PET-OMat-S (machine-learned potential) run on Sn2Ni3Sb2 (space group C2/m, monoclinic), (001) surface, 10.2 Å thick film finished: specific surface energy = 0.68 J/m^2
DFT (r2SCAN) run on GeSiO4 (space group P21), (001) surface, 21.4 Å film finished: specific surface energy = 1.73 J/m^2
vdW-DF-C09 run on Ta2O5 (space group Pmmn), (010) surface, 13.0 Å film (remark: doubtful: it includes the strain energy of another functional's geometry) finished: specific surface energy = 1.02 J/m^2
DFT-PBE run on PtTiSi (space group Pnma, orthorhombic), (010) surface, 7.6 Å thick film finished: specific surface energy = 2.24 J/m^2
DFT-PBEsol run on HAlO2 (space group Pa-3), (001) surface, 9.5 Å film finished: specific surface energy = 0.94 J/m^2 [lab value: HAlO2 (boehmite, Cmcm): mean surface energy = 0.5 J/m²]
DFT-PBEsol run on MoW (space group C2/m, monoclinic), (100) surface, 13.3 Å thick film finished: specific surface energy = 3.33 J/m^2
DFT-PBE run on ZrHfCN (space group P2_1/m, monoclinic), (010) surface, 4.9 Å thick film (remark: doubtful: it includes the strain energy of another functional's geometry) finished: specific surface energy = 3.33 J/m^2
MACE-MPA-0 (machine-learned potential) run on Nb2Mo3 (space group C2/m), (100) surface, 6.5 Å film finished: specific surface energy = 2.94 J/m^2
DFT-PBEsol run on beta-Zn2BaAs2 (space group I4/mmm, tetragonal), (101) surface, 7.8 Å thick film finished: specific surface energy = 0.63 J/m^2
MACE-MPA-0 (machine-learned potential) run on Cd2Hg3Se2Te3 (space group Cm), (010) surface, 6.9 Å film finished: specific surface energy = 0.15 J/m^2
DFT-PBE run on PdBa2O3 (space group Immm, orthorhombic), (010) surface, 8.3 Å thick film finished: specific surface energy = 0.79 J/m^2
DFT-PBE run on AlIn4P2As3 (space group C2, monoclinic), (100) surface, 9.4 Å thick film (remark: doubtful: it includes the strain energy of another functional's geometry) finished: specific surface energy = 0.71 J/m^2